First-principles data

| Compound | Space group | Case | Functional | Remark | Result |
|---|---|---|---|---|---|
| VSe | P63/mmc | +1.6% uniaxial strain along [1-100] | DFT (PBEsol) | not the ground state | density of electronic states g(E) within roughly 0.2 eV on either side of the Fermi level 0.928 states/eV per atom; ⟨v_F⟩ 2.216 10⁵ m/s; spin polarization P close to the Fermi level 44.62 %; maximum atom-resolved spin moment 1.740 Bohr magnetons; ΔE vs. the undeformed cell 0.693 meV/atom; tension-positive uniaxial stress 1.132 GPa |
| BrFPb | - | 2D slab | r2SCAN meta-GGA | - | electron affinity χ 3.96 eV |
| Cd4S2SeTe | P3m1 | - | DFT (PBEsol) | - | incompressibility 52 GPa |
| Bi2O6Te | Aea2 | +1.5% biaxial strain in the (001) plane | DFT (PBEsol) | - | calculated minimum direct energy gap 1.242 eV |
| CdHg3Se8Zn4 | P3m1 | - | HSE06 hybrid DFT | - | ΔE_f -0.62 eV atom⁻¹ |
| TaNbO5 | Cm | - | DFT (PBEsol) | - | average volume per atom 17.6 Å^3/atom |
| Cu3Pt | Pmm2 | -2% uniaxial strain along [010] | DFT (PBEsol) | - | density of electronic states g(E) within roughly 0.2 eV on either side of the Fermi level 0.338 states/eV per atom; ⟨v_F⟩ 6.146 10⁵ m/s; ΔE vs. the undeformed cell 3.972 meV/atom; tension-positive uniaxial stress -4.979 GPa |
| Re2Te8VW | Imm2 | - | SG4 | - | calculated band gap 0.00 eV |
| CrCsO6Te | P312 | at 5 GPa | LAK | - | maximum atom-resolved spin moment 1.224 Bohr magnetons |
| H10N2Si5Te2 | C2/c | at 6 GPa | HSE06 hybrid DFT | - | calculated band gap 2.77 eV |
| Mg2O8Si2Sn | C2/m | on the lattice of Mg2SnGe2O8 | r2SCAN meta-GGA | doubtful | harmonic average of the effective mass of holes over crystal directions 2.685 m0 |
| InS6Y3 | Cmc2_1 | -2.25% uniaxial strain along [100], other dimensions held | SevenNet-0 (machine-learned potential) | - | ΔE vs. the undeformed cell 4.155 meV/atom; tension-positive uniaxial stress -2.521 GPa |
| Sc2Ni2Ge3 | Cmcm | - | PET-OMat-S (machine-learned potential) | - | lowest optical phonon frequency at Γ (imaginary shown as negative) 66.81 cm-1 |
| Bi2P2ScTi3 | P3m1 | P3m1 order with 24% unlike pairs | PET-OMAD-S (machine-learned potential) | - | average volume per atom 19.0 Å^3/atom |
| ClLaSe | Pnma | - | DFT (PBEsol) | - | average volume per atom 24.3 Å^3/atom |
| Hg3S2Te | P6_3mc | - | r2SCAN meta-GGA | - | calculated band gap 0.00 eV |
| CoLaPtScZn4 | Amm2 | - | r2SCAN meta-GGA | - | average volume per atom 17.9 Å^3/atom |
| C16H4Cl4N4 | P-1 | - | HSE06+D3 | - | electron band mass 5.88 m0 |
| CuPt5Si | P4/mmm | on the lattice of Pt5AgSi | r²SCAN+SOC | - | density of electronic states g(E) within roughly 0.2 eV on either side of the Fermi level 0.730 states/eV per atom |
| carbon diselenide | Pa-3 | at 3 GPa | vdW-DF2 | - | lowest optical phonon frequency at Γ (imaginary shown as negative) 33.91 cm-1 |
| CCl6In4O | R3m | at 1 GPa | evGW0@PBEsol | - | calculated band gap 3.36 eV |
| MnMo3Se8 | R-3m | - | PBEsol+DMFT | - | calculated band gap 0.00 eV |
| HfMn2Ni9 | P4/mmm | - | PET-OMat-S (machine-learned potential) | - | average volume per atom 11.8 Å^3/atom |
| Ag2F8RhSr | I-4m2 | at 6 GPa | r2SCAN meta-GGA | - | relative volume change -5.612 % |
| MnSb2Tb | P4/nmm | -1.2% biaxial strain in the (001) plane | DFT (PBEsol) | - | lattice parameter along the a axis 4.196 angstrom; c lattice constant 10.01 angstrom; crystal density 8.617 g/cc; mean nearest-neighbour distance 2.850 angstrom; distance from manganese to the closest atom in its first coordination shell 2.654 angstrom; longest Mn bond length in the first coordination shell 3.344 angstrom |
| As3CsK | Fmmm | - | MS-PBEl | doubtful: it includes the strain energy of another functional's geometry | ΔE_f -0.46 eV atom⁻¹ |
| PtSe4V | C2/m | - | PBEsol+DMFT | - | maximum PM-phase persistent d-shell moment 1.320 Bohr magnetons; maximum equal-time d-shell moment 2.135 Bohr magnetons; quasiparticle mass enhancement factor m*/m_b 2.521 |
| Bi8Se3 | R-3m | - | rev-vdW-DF2 | - | ΔE_f -0.17 eV atom⁻¹ |
| Mn3Pt5 | P4/mmm | - | DFT-LDA | not the ground state | calculated band gap 0.00 eV |
| Ge4Ir5RuTa2 | I4/mmm | +0.8% biaxial strain in the (001) plane | PET-MAD-S 1.6 (machine-learned potential) | - | ΔE vs. the undeformed cell 1.911 meV/atom; half-trace of the in-plane stress tensor (compression negative) 2.609 GPa |
| Co4Cu3 | R-3m | - | EAM (force field) | - | incompressibility 144 GPa |
| GeMnZn | P4/nmm | - | PET-OMat-S (machine-learned potential) | not the ground state | elastic modulus C44 39.42 GPa; Poisson's ratio (Voigt–Reuss–Hill average) 0.296; speed of sound (longitudinal, polycrystalline) 4.927 km/s; polycrystalline transverse sound velocity 2.650 km/s; θ_D from elastic constants 358.5 K |